Computed values

We ran r²SCAN on IrNi₂Nb [Pmmn, no. 59] and found that its reflectance (450 nm) is 63 %, its reflectance (550 nm) is 59 %, its reflectance (633 nm) is 59 % and its reflectance (650 nm) is 60 %.

When YSc2Cu4Si4 [Immm] is calculated with r²SCAN, the reflectance (450 nm) is 50 %, the reflectance (550 nm) is 51 %, the reflectance (633 nm) is 50 % and the reflectance (650 nm) is 50 %.

When Zn4Al [I4/m] is calculated with r²SCAN, the reflectance (450 nm) is 75 %, the reflectance (550 nm) is 78 %, the reflectance (633 nm) is 95 % and the reflectance (650 nm) is 96 %.

We ran r²SCAN on CdMg₃Ca₂ [P6₃/mmc, no. 194] and found that its reflectance (450 nm) is 69 %, its reflectance (550 nm) is 73 %, its reflectance (633 nm) is 80 % and its reflectance (650 nm) is 80 %.

When Al₆Zn₂Ag [C2/c, no. 15] is calculated with r²SCAN, the reflectance (450 nm) is 88 %, the reflectance (550 nm) is 88 %, the reflectance (633 nm) is 88 % and the reflectance (650 nm) is 88 %.

When GaMo₆Ge [Pm3̄, no. 200] is calculated with r²SCAN, the reflectance (450 nm) is 59 %, the reflectance (550 nm) is 59 %, the reflectance (633 nm) is 59 % and the reflectance (650 nm) is 59 %.

We ran r²SCAN on TlNi2S2 [I4/mmm] and found that its reflectance (450 nm) is 27 %, its reflectance (550 nm) is 36 %, its reflectance (633 nm) is 30 % and its reflectance (650 nm) is 30 %.

We ran r²SCAN on CoLa₂N₃ [Immm, no. 71] and found that its reflectance (450 nm) is 29 %, its reflectance (550 nm) is 29 %, its reflectance (633 nm) is 30 % and its reflectance (650 nm) is 30 %.

When NdAuSn [P63mc] is calculated with r²SCAN, the reflectance (450 nm) is 48 %, the reflectance (550 nm) is 59 %, the reflectance (633 nm) is 60 % and the reflectance (650 nm) is 59 %.

When Sr2PtGe2 [C2/m] is calculated with r²SCAN, the reflectance (450 nm) is 38 %, the reflectance (550 nm) is 42 %, the reflectance (633 nm) is 38 % and the reflectance (650 nm) is 39 %.

We ran r²SCAN on NiRuZnAl [F-43m] and found that its reflectance (450 nm) is 50 %, its reflectance (550 nm) is 52 %, its reflectance (633 nm) is 52 % and its reflectance (650 nm) is 52 %.

When Ta₂TeSe₂ [C2/m, no. 12] is calculated with r2SCAN+rVV10, the reflectance (450 nm) is 33 %, the reflectance (550 nm) is 36 %, the reflectance (633 nm) is 37 % and the reflectance (650 nm) is 38 %.

When Al₂ScY [Fm3̄m, no. 225] is calculated with r²SCAN, the reflectance (450 nm) is 55 %, the reflectance (550 nm) is 61 %, the reflectance (633 nm) is 60 % and the reflectance (650 nm) is 59 %.

When RhAu6Zn12 [R-3m] is calculated with r²SCAN, the reflectance (450 nm) is 68 %, the reflectance (550 nm) is 71 %, the reflectance (633 nm) is 69 % and the reflectance (650 nm) is 69 %.

We ran r²SCAN on Mg4PtAu [R-3m] and found that its reflectance (450 nm) is 77 %, its reflectance (550 nm) is 73 %, its reflectance (633 nm) is 77 % and its reflectance (650 nm) is 77 %.

When Au₂MgSr₂ [Immm, no. 71] is calculated with r²SCAN, the reflectance (450 nm) is 59 %, the reflectance (550 nm) is 59 %, the reflectance (633 nm) is 70 % and the reflectance (650 nm) is 71 %.